Simulation summary

formula, space group, method, heat of formation [eV/atom]
AuPdO2, P2/m, r2SCAN+rVV10, -0.34
BaLi2Te2, Pnma, r²SCAN, -1.54
Ti3Fe2Bi6O18, Cm, r2SCAN+U, -2.03
Ga5NiSc, P4/mmm, r²SCAN, -0.47